Calculated properties

Te incorporated on the O sublattice (Te_O) in m-ZrO2 (oxygen site having 3 zirconium neighbours, mean distance 2.09 Å, excess of spin-up over spin-down worth 0 μB at charge +8 and 1 μB at charge +7) was studied in HSE06 (remark: it has rearranged away from the named sites; one charge is never the lowest (negative U); an unsure charge correction; the host also self-traps holes; such energies were too low in their lab check), where its vertical photoionization energy (hole release from charge +8) equals 3.97 eV. F incorporated on the N sublattice (F_N) in GaN (μ_tot(q = +2) = 0 μB, μ_tot(q = +1) = 1 μB) was studied in HISS (remark: one charge is never the lowest (negative U); such values missed their lab check), where its vertical photoionization energy (electron release from charge +1) equals 2.05 eV and its vertical emission energy if radiative (hole capture at charge +1) equals 2.01 eV. Within HSE06, interstitial Ga (Ga_i) in InGaZnO4 (P2/m) (cation-ordered structure, total magnetic moment 1 μB for q = +2 and 0 μB for q = +1, metastable configuration at q = +1) (remark: one charge is never the lowest (negative U); the same atoms are lower as another defect; such energies were too low in their lab check) is found to have a vertical photoionization energy (electron release from charge +1) of 1.18 eV and a vertical emission energy if radiative (hole capture at charge +1) of 1.84 eV. Within DD-r2SCAN, As incorporated on the N sublattice (As_N) in β-Si3N4 (at the N site with 3 Si neighbors (average distance 1.74 Å), spin moment 1 μB in the -1 charge state and 0 μB in the -2 charge state, with the -2 charge state in a metastable structure) (remark: one charge is never the lowest (negative U); such values missed their lab check) is found to have a vertical photoionization energy (electron release from charge -2) of 3.08 eV and a vertical emission energy if radiative (hole capture at charge -2) of 3.87 eV.